* clean rutile TiO2(110) surface after O → 2 F exchange at 3.5 O sites per nm², periodic surface cell, 1.15 nm² in area: HSE06//r2SCAN+rVV10 (remark: sensitive to the slab's thickness) valence band edge of the top half of the slab, referenced to the vacuum level -9.43 eV, conduction band edge of the slab's upper half on the absolute (vacuum) scale -5.85 eV
* the gas-phase reaction Pt(dmamp)2 → Pt(dmamp) + dmamp, dmamp: 1-dimethylamino-2-methyl-2-propoxo: a collision-limit estimate on PBE0-D3(BJ) (remark: not checked against measurements) upper bound on log10(k∞/s⁻¹) at 200 °C -31.3, upper bound on log10(k∞/s⁻¹) at 300 °C -21.7, upper bound on log10(k∞/s⁻¹) at 400 °C -15.0